When α-BaZr(PO4)2 (C2/m) is calculated with HSE06 hybrid DFT, the theoretical bandgap is 6.17 eV.

We ran r2SCAN meta-GGA on Ba4Nb3F23 (Cc) and found that its theoretical bandgap is 4.80 eV.

We ran HSE06 hybrid DFT on monoclinic CsMgAlTe₃ (C2/c, #15) and found that its theoretical bandgap is 2.91 eV.

We ran HSE06+D3 on Pr2SeS2 (Pnma) (remark: 4f levels left out) and found that its theoretical bandgap is 1.10 eV.